Calculations on Rb2AmTe3O12 [R-3m, No. 166] with DFT (r2SCAN) yield a 5s orbital population per Te atom (occupied states) of 0.7, a centroid of the occupied Te 5s PDOS (E_VBM = 0) of -10.54 eV, a 5p orbital population per Te atom (occupied states) of 1.2, a centroid of the occupied Te 5p PDOS (E_VBM = 0) of -6.53 eV, a 2p orbital population per O atom (occupied states) of 5.0 and a centroid of the occupied O 2p PDOS (E_VBM = 0) of -3.20 eV.
Calculations on Pb5Bi2Se8 [P-3m1] with r²SCAN+rVV10 yield a 6s orbital population per Pb atom (occupied states) of 1.9, a centroid of the occupied Pb 6s PDOS (E_VBM = 0) of -7.49 eV, a 6p orbital population per Pb atom (occupied states) of 1.6, a 6s orbital population per Bi atom (occupied states) of 2.0, a centroid of the occupied Bi 6s PDOS (E_VBM = 0) of -10.63 eV and a 6p orbital population per Bi atom (occupied states) of 2.3.
With r²SCAN+rVV10, we obtain for Rb2Zn2SnTe4 [C2/m] a 5p orbital population per Sn atom (occupied states) of 1.9, a 5s orbital population per Te atom (occupied states) of 1.8, a centroid of the occupied Te 5s PDOS (E_VBM = 0) of -11.16 eV, a 5p orbital population per Te atom (occupied states) of 4.9 and a centroid of the occupied Te 5p PDOS (E_VBM = 0) of -2.48 eV.
Calculations on Ti3Ru2Pt [P4/mmm, No. 123] with DFT (r2SCAN) yield a 3d orbital population per Ti atom (occupied states) of 2.8, a Ti 3d-band center vs. E_F (occupied states) of -2.95 eV, a 4d orbital population per Ru atom (occupied states) of 7.4, a Ru 4d-band center vs. E_F (occupied states) of -3.32 eV, a 5d orbital population per Pt atom (occupied states) of 8.9 and a Pt 5d-band center vs. E_F (occupied states) of -4.60 eV.
Calculations on C8H20Br2CoO6 [P-1] with r²SCAN+rVV10 yield a 3d orbital population per Co atom (occupied states) of 7.3, a centroid of the occupied Co 3d PDOS (E_VBM = 0) of -1.91 eV, a 1s orbital population per H atom (occupied states) of 0.6, a centroid of the occupied H 1s PDOS (E_VBM = 0) of -6.16 eV, a 2p orbital population per C atom (occupied states) of 2.7 and a centroid of the occupied C 2p PDOS (E_VBM = 0) of -6.23 eV.
Calculations on Pb2Ga(SeO3)2BrF2 [P21] with DFT (r2SCAN) yield a 4p orbital population per Ga atom (occupied states) of 0.7, a centroid of the occupied Ga 4p PDOS (E_VBM = 0) of -5.14 eV, a 4p orbital population per Se atom (occupied states) of 2.1, a centroid of the occupied Se 4p PDOS (E_VBM = 0) of -5.03 eV, a 4p orbital population per Br atom (occupied states) of 5.4 and a centroid of the occupied Br 4p PDOS (E_VBM = 0) of -1.30 eV.
With r²SCAN+rVV10, we obtain for C32H37BrO5 [P1, No. 1] a 2p orbital population per C atom (occupied states) of 2.8, a centroid of the occupied C 2p PDOS (E_VBM = 0) of -4.75 eV, a 1s orbital population per H atom (occupied states) of 0.7, a centroid of the occupied H 1s PDOS (E_VBM = 0) of -5.14 eV, a 2p orbital population per O atom (occupied states) of 4.4 and a centroid of the occupied O 2p PDOS (E_VBM = 0) of -3.83 eV.
Calculations on Zn2Ga4Sn [C2/m] with DFT (r2SCAN) yield a 3d orbital population per Zn atom (occupied states) of 10, a Zn 3d-band center vs. E_F (occupied states) of -7.79 eV, a 4s orbital population per Ga atom (occupied states) of 1.3, a Ga 4s-band center vs. E_F (occupied states) of -6.03 eV, a 4p orbital population per Ga atom (occupied states) of 2.3 and a Ga 4p-band center vs. E_F (occupied states) of -4.06 eV.
With r²SCAN+rVV10, we obtain for MnMoSe4 [P-6m2] a 3d orbital population per Mn atom (occupied states) of 5.5, a centroid of the occupied Mn 3d PDOS (E_VBM = 0) of -3.04 eV, a 4d orbital population per Mo atom (occupied states) of 5.2, a centroid of the occupied Mo 4d PDOS (E_VBM = 0) of -3.01 eV, a 4p orbital population per Se atom (occupied states) of 4.3 and a centroid of the occupied Se 4p PDOS (E_VBM = 0) of -3.47 eV.
Calculations on KPbRhO4 [Imma, No. 74] with DFT (r2SCAN) yield a 3p orbital population per K atom (occupied states) of 5.9, a centroid of the occupied K 3p PDOS (E_VBM = 0) of -12.43 eV, a 6s orbital population per Pb atom (occupied states) of 1.3, a centroid of the occupied Pb 6s PDOS (E_VBM = 0) of -7.14 eV, a 6p orbital population per Pb atom (occupied states) of 0.9 and a centroid of the occupied Pb 6p PDOS (E_VBM = 0) of -4.16 eV.
With r²SCAN+rVV10, we obtain for Rb2AcNpSe4 [P2/m, No. 10] a 5f orbital population per Np atom (occupied states) of 4.2, a centroid of the occupied Np 5f PDOS (E_VBM = 0) of -0.70 eV, a 4p orbital population per Se atom (occupied states) of 4.8 and a centroid of the occupied Se 4p PDOS (E_VBM = 0) of -2.60 eV.
Calculations on Pt8CuGa2 [C2/m] with DFT (r2SCAN) yield a 5d orbital population per Pt atom (occupied states) of 9.0, a Pt 5d-band center vs. E_F (occupied states) of -3.41 eV, a 3d orbital population per Cu atom (occupied states) of 9.7, a Cu 3d-band center vs. E_F (occupied states) of -2.35 eV, a 4s orbital population per Ga atom (occupied states) of 1.1 and a Ga 4s-band center vs. E_F (occupied states) of -7.96 eV.